DFT results

Na2Zn3Te4 [P-43m, #215], Na_i^× center, 36-atom simulation cell by PBEsol → calculated E_LUMO − E_HOMO 0.000 eV
Sn2Ge5Si [P3m1, #156], Sb_Si center, 1/4 substitution by mBJ → calculated E_LUMO − E_HOMO 0.000 eV
Sb3GaSe2Te4, 2D form by PBE → calculated E_LUMO − E_HOMO 0.158 eV
BiSb3Te6 [Cm, #8] by r²SCAN+rVV10 → calculated E_LUMO − E_HOMO 0.125 eV
GaAl2N3 [P3m1, #156], V_N^× center (next to 1 Al and 3 Ga), 24-atom simulation cell by PBE0 → calculated E_LUMO − E_HOMO 0.000 eV
Ba2AlTaO6 [P4/mmm, #123], V_Ba^× center, 40-atom simulation cell by HSE06 → calculated E_LUMO − E_HOMO 0.000 eV, largest single-site spin moment (m_max) 0.301 μ_B
β-SiC, Li_i^× center, 32-atom simulation cell by PBE0 → calculated E_LUMO − E_HOMO 0.000 eV
Sr3Mg5AlSb6 [P31m, #157], middle impurity pair by HSE06 → calculated E_LUMO − E_HOMO 0.000 eV, largest single-site spin moment (m_max) 0.000 μ_B
MgO [Pm-3n, #223], Mg_i^× center, 24-atom simulation cell by HSE06@PBE → calculated E_LUMO − E_HOMO 2.174 eV
GaAlSb2 [Pm, #6], Sb_Ga^× center (site 2 of 3), 24-atom simulation cell by PBEsol → calculated E_LUMO − E_HOMO 0.000 eV
SiGe3 [P3m1, #156], Sb_Ge center (site 3 of 9), 1/36 substitution by PBE → calculated E_LUMO − E_HOMO 0.000 eV
SnSi5 [Fmm2, #42], Si_Sn^× center (site 2 of 2), 36-atom simulation cell by LDA (remark: doubtful) → calculated E_LUMO − E_HOMO 0.165 eV
TlInN2 [P3m1, #156], Tl_In^× center (site 2 of 2), 32-atom simulation cell by PBEsol → calculated E_LUMO − E_HOMO 0.000 eV
CuAlSSe [Cm, #8], Br_Se center, 1 in every 9, with -2.25% equibiaxial strain parallel to (11-20) in the ordered crystal's frame by optB88-vdW → calculated E_LUMO − E_HOMO 0.000 eV
C, B_C center in a sheet, 12.5% B-doped, at an in-plane biaxial strain of +2% by HSE06 → calculated E_LUMO − E_HOMO 0.000 eV
Ge9Si7 [P3m1, #156], P_Si center (site 6 of 7), 1/21 substitution by PBE → calculated E_LUMO − E_HOMO 0.000 eV
Cd2Sn2AsP3 [C2, #5], V_As^× center, 32-atom simulation cell by AM05 → calculated E_LUMO − E_HOMO 0.000 eV
Ga5AlAs4Sb2 [P1], neutral As vacancy (site 2 of 4), 24-atom cell by WC → calculated E_LUMO − E_HOMO 0.000 eV
tetragonal WO3 [P4/nmm, #129], P_O center (next to 1 W), doped at 1 in 24, biaxially strained by -0.8% in the (001) plane by revPBE (remark: doubtful: it relaxed to a cell whose proportions differ from the given one's by over 8%) → calculated E_LUMO − E_HOMO 0.000 eV
KNbH3 [R-3m, #166], Ti_Nb center, 1 in every 7, with -1% equibiaxial strain parallel to (111) in the ordered crystal's frame by PBE → calculated E_LUMO − E_HOMO 0.000 eV
B2NP [R3m, #160], V_P^× center, 28-atom simulation cell by LDA → calculated E_LUMO − E_HOMO 0.217 eV
HgZnSe2 [P3m1], Ga substituting for Zn (site 2 of 2), 1 in 8 by PBE → calculated E_LUMO − E_HOMO 0.000 eV
Ag2Se [P212121], Te substituting for Se, 1 in 8 by LDA → calculated E_LUMO − E_HOMO 0.000 eV
novgorodovaite (CaCH2O3Cl), Te_Cl center, 1/4 substitution by HSE06@PBE → calculated E_LUMO − E_HOMO 1.199 eV, total magnetization of the cell 1 μ_B, largest single-site spin moment (m_max) 0.351 μ_B
CrMnO4 [P21/m, #11], N_O center (next to 2 Cr and 1 Mn), 12.5% N doping by PBEsol → calculated E_LUMO − E_HOMO 0.000 eV
Hg5STe4 [Imm2, #44] by r²SCAN+rVV10 → calculated E_LUMO − E_HOMO 0.000 eV
GaSb [P3m1, #156], Sb_i^× center, 36-atom simulation cell by PBE → calculated E_LUMO − E_HOMO 0.000 eV
CaS [I4/mmm, #139], H_i^× center, -1.5% biaxial strain in the (001) plane, 32-atom supercell by HSE06@PBE → calculated E_LUMO − E_HOMO 1.423 eV, total magnetization of the cell 1 μ_B, largest single-site spin moment (m_max) 0.145 μ_B
Na3VO4 [I-42m, #121], Sn_V center, 1/4 substitution by PBE0+D3(BJ) → calculated E_LUMO − E_HOMO 0.000 eV, total magnetization of the cell 1 μ_B, largest single-site spin moment (m_max) 0.238 μ_B
MoSSe [P-6m2, #187], Se_Mo^× center (next to 6 S), 24-atom simulation cell by PBE0 → calculated E_LUMO − E_HOMO 1.243 eV
zinc-blende InSb [F-43m], Mg substituting for In, 1 in 16 by PBEsol → calculated E_LUMO − E_HOMO 0.000 eV
GeSSe, As_Se center in a sheet, 1/12 substitution by PBE → calculated E_LUMO − E_HOMO 0.000 eV